Calculated properties

HfNbSnS6 (P-31m) / HSE06+D3(BJ) / calculated Eg 0.00 eV
ordered PbS0.5Te0.5 (Fddd), I41/amd order / PET-OMat-S (machine-learned potential) / volume per atom 31.5 Å3/atom
lead hafnium nitride PbHfN2 (P4/nmm) / HLE17 / hole conductivity effective mass (directional harmonic mean) 0.365 m_0
thallium niobium oxide TlNbO4 (P2/c), on the lattice of InNbO4 / HSE (remark: doubtful) / hole conductivity effective mass (directional harmonic mean) 1.327 m_0